When Zn2AuInO4 in R3m (temperature: 300, doping: 20) is calculated with r²SCAN with spin-orbit coupling, the n-type conductivity mass at room temperature and a doping level of 10²⁰ cm⁻³ is 0.35 mₑ, the n-type PF_max (300 K, τ = 10 fs) is 2.0 μW/(cm K²), the maximum n-type power factor along the best axis at room temperature (τ = 10 fs) is 2.0 μW/(cm K²), the transport effective mass of holes for p = 10²⁰ cm⁻³ at room temperature is 0.72 mₑ, the p-type power factor maximised over carrier concentration at room temperature for a 10 fs scattering time is 36.5 μW/(cm K²) and the maximum p-type power factor along the best axis at room temperature (τ = 10 fs) is 54.7 μW/(cm K²).
When cubic NiNdSb in F-43m (temperature: 300, doping: 20) is calculated with r²SCAN with spin-orbit coupling, the n-type conductivity mass at room temperature and a doping level of 10²⁰ cm⁻³ is 0.70 mₑ, the n-type PF_max (300 K, τ = 10 fs) is 24.2 μW/(cm K²), the maximum n-type power factor along the best axis at room temperature (τ = 10 fs) is 24.2 μW/(cm K²), the transport effective mass of holes for p = 10²⁰ cm⁻³ at room temperature is 0.48 mₑ, the p-type power factor maximised over carrier concentration at room temperature for a 10 fs scattering time is 9.7 μW/(cm K²) and the maximum p-type power factor along the best axis at room temperature (τ = 10 fs) is 9.7 μW/(cm K²).